Calculated properties

SrSn2Te3 in P-3m1
functional: revTPSS
electron effective mass m*: 0.17 m₀

B6Sb in R-3m
functional: DFT (PBEsol)
electron effective mass m*: 0.22 m₀

GaAl4P4As in Cm
functional: DFT (PBEsol)
remark: doubtful
electron effective mass m*: 0.32 m₀

Pb3Zn2S5 in C2/m
functional: r2SCAN+rVV10
electron effective mass m*: 0.21 m₀

Sb6S4Se2Te3 in Cm
functional: rVV10
remark: doubtful: the gap is so narrow that the bands may be inverted
electron effective mass m*: 0.30 m₀

Cd4MgZn3S2Te6 in Cm
functional: DFT (r2SCAN)
electron effective mass m*: 0.15 m₀

dibismuth tritelluride (Bi2Te3) in R3m, two-dimensional structure, 3 layers
functional: HSE06+D3
electron effective mass m*: 0.09 m₀

Al2S2Se in C2/m, two-dimensional structure, 1 layer
functional: rVV10
electron effective mass m*: 0.75 m₀

Cd3Al2GaAs3Se3 in Cm
functional: r2SCAN+D4
electron effective mass m*: 0.10 m₀

Ca2CdSbBi in Cmc2_1
functional: HISS
electron effective mass m*: 0.28 m₀

Ca6S2OCl6 in P-31m
functional: GAM
electron effective mass m*: 0.87 m₀

PbGeI4 in C2/m
functional: DFT (LDA)
electron effective mass m*: 0.29 m₀

Sc2TaNbO8 in Cm
functional: DFT (r2SCAN)
electron effective mass m*: 1.07 m₀

SnSiS2Se2 in P1
functional: BEEF-vdW
electron effective mass m*: 0.30 m₀

Zr3Pd4Sb2As2 in I-42m
functional: DFT (PBEsol)
electron effective mass m*: 0.27 m₀

Ga2SeS in Imm2, two-dimensional structure, 2 layers
functional: rev-vdW-DF2
electron effective mass m*: 0.17 m₀

TeSe2 in C2, two-dimensional structure, 5 layers
functional: rVV10
remark: doubtful
electron effective mass m*: 0.19 m₀

RbNa2TaSe4 in I-42m
functional: r2SCAN+D3(BJ)
electron effective mass m*: 1.04 m₀

Mg2Ge2Sb3As in C2
functional: DFT (r2SCAN)
electron effective mass m*: 0.08 m₀

CuNbO3 in P-1
functional: HISS
electron effective mass m*: 1.50 m₀

In2Ga2Al2PN5 in C2
functional: DFT (r2SCAN)
electron effective mass m*: 0.15 m₀

Rb2O4ICl in C2/m
functional: DFT (r2SCAN)
electron effective mass m*: 1.01 m₀

TiSnPtS6 in R3
functional: HSEsol
electron effective mass m*: 1.13 m₀

Ag2TlAlS4 in I-4
functional: OFR2
electron effective mass m*: 0.12 m₀